DFT results

At the r2SCAN meta-GGA level, CaIn2TiO6 (calcium indium titanium oxide) (space group R3) shows a calculated Eg (direct) of 3.42 eV. At the HSE06 with spin-orbit coupling level, TlAgPb2Te2 (thallium silver lead telluride) (space group P3m1) shows an offset of the lowest direct bandgap above the fundamental bandgap (HSE06 hybrid functional with spin–orbit interaction) of 0.24 eV, a spin–orbit lowering of the HSE06 gap Eg of -0.44 eV and an Eg (HSE06, no SOC) of 0.00 eV. According to r2SCAN meta-GGA, CaScCF (space group P2/m) has a ΔHf of -1.8 eV atom⁻¹. At the r²SCAN+U level, CsCo2O4 (cesium cobalt oxide) (space group I-4) shows an atomic volume of 20 Å³ per atom. At the diffusion Monte Carlo on cohesion (with LDA's fixed nodes, against r²SCAN) level, Cs12BaI14 (cesium barium iodide) (space group R-3) shows a DMC correction to the cohesive energy of 0.05 eV atom⁻¹. At the r²SCAN+rVV10 level, LaCuSiTe4 (space group Ama2) shows an atomic volume of 30 Å³ per atom. At the r²SCANh level, MgScHfTiO6 (space group R3) shows a calculated VBM–CBM gap of 2.0 eV. According to r2SCAN meta-GGA, Rh2Sn6Ge (rhodium tin germanide) (space group C2/m) has an atomic volume of 22 Å³ per atom.